* tetragonal ferrous tantalate (FeTa₂O₆) (space group P4₂/mnm, #136), (100) facet, 4.8 Å thick film: hybrid DFT (HSE06) calculated band gap 2.1 eV
* trigonal HfWVC₃ (space group P3m1, #156): DFT (PBEsol) calculated band gap 0.0 eV
* (100) alpha-cristobalite silicon dioxide surface, 7.6 Å thick film: hybrid DFT (HSE06) calculated band gap 7.4 eV; vs measured: bulk SiO2 (quartz, P3121): band gap 9.0 eV (approximate)
* orthorhombic tantalum(V) oxide (Ta₂O₅) (space group Pmmn, #59): DFT (PBEsol) calculated band gap 2.1 eV; vs measured: Ta2O5 (phase not stated): band gap 4.0 eV (approximate)
* (100) orthorhombic Fe₃Co₂Ni surface (space group Cmmm, #65), 7.6 Å thick film: DFT (PBE) calculated band gap 0.0 eV
* (11-20) rhombohedral LiYS₂ surface (space group R-3m, #166), 5.8 Å thick film: DFT (PBEsol) calculated band gap 1.2 eV
* (11-20) rhombohedral ordered AlP₀.₅Sb₀.₅ surface (space group R3m, #160), 8.3 Å thick film: PBE0@PBE calculated band gap 2.2 eV
* (11-20) trigonal SnSi₂Ge₃ surface (space group P3m1, #156), d_slab = 8.2 Å, hydrogen termination: DFT (LDA) calculated band gap 1.1 eV
* (010) orthorhombic Hf₃CN₂ surface (space group Immm, #71), 9.1 Å thick film: revPBE calculated band gap 0.0 eV
* (0001) β-trisilicon tetranitride surface (space group P6₃/m, #176), 4.4 Å thick film: PBE0@PBE calculated band gap 3.4 eV; vs measured: bulk Si3N4 (amorphous): band gap 5.0 eV (stoichiometric)
* TiSnTe2Se2, sheet: DFT (PBE) calculated band gap 0.0 eV
* trigonal ordered CdTe₀.₁₂₅Se₀.₈₇₅ (space group P3m1, #156): HSE03 calculated band gap 1.2 eV
* monoclinic ordered AlAs₀.₇₅P₀.₂₅ (space group Cm, #8): PBE0@PBE calculated band gap 3.0 eV
* Mg₂Fe₂Cl₂I₅Br, atomically thin sheet: DFT (PBE) (remark: doubtful) calculated band gap 0.0 eV
* cadmium(II) telluride (CdTe): HSE06@PBE calculated band gap 1.6 eV; vs measured: band gap 1.5 eV (zinc blende)
* MoReSe2S2, sheet: DFT (PBEsol) calculated band gap 0.0 eV